First-principles data

A substitutional gallium impurity at the tin site in Sn2Ni4Ca (I4/mcm) (1 out of 8) was studied in r2SCAN, where its DOS near EF (about ±0.4 eV) equals 0.661 states/eV per atom.
AlGa2Pd4Ca (R-3m) was studied in PET-MAD-S 1.6 (machine-learned potential), where its bulk modulus B equals 86 GPa.
Within r2SCAN, Sr2Ba3Sb3 (P63/mcm) is found to have a lattice parameter a of 9.939 Å and a c lattice constant of 7.611 Å.
Ag3RbTe2 (P-3m1) was studied in HSE06, where its theoretical largest energy gap near the Fermi level equals 2.596 eV and its theoretical E_gap (HOMO-LUMO) equals 2.596 eV.
Within MACE-MPA-0 (machine-learned potential), the (010) facet of Cu3GeO4 (Pmn21) (10.9-Å-thick slab) is found to have a specific surface energy of 0.28 J/m2.
CuAg3Co2 (P3m1) was studied in HSE06 (remark: doubtful: it includes the strain energy of another functional's geometry), where its ΔHf equals 0.24 eV atom⁻¹.
A neutral S interstitial in In2SeS (P63mc) (48-atom cell) was studied in r²SCAN+D3(BJ), where its theoretical largest energy gap near the Fermi level equals 1.078 eV and its theoretical E_gap (HOMO-LUMO) equals 1.078 eV.
MgI2 (P3m1) was studied in HSE06+D3, where its theoretical Eg (direct) equals 4.796 eV.
In2Ga5As5Sb2 (Cm) was studied in r2SCAN, where its lattice parameter a equals 7.264 Å, its lattice parameter b equals 4.194 Å and its c lattice constant equals 24.14 Å.
The (110) facet of ordered Sr0.5Ca0.5O (P4/mmm) (17.4-Å-thick slab) was studied in LDA (remark: doubtful: it includes the strain energy of another functional's geometry), where its specific surface energy equals 0.82 J/m2.
The (10-10) surface of Zr3MnAl3Si2 (P-62m) (11.4 Å film) was studied in r2SCAN, where its specific surface energy equals 1.66 J/m2.
Within PBEsol, a substitutional lead impurity at the bismuth site in BiGa3 (P63/mmc) (1 out of 6) (remark: doubtful) is found to have a substitutional energy of 0.07 eV.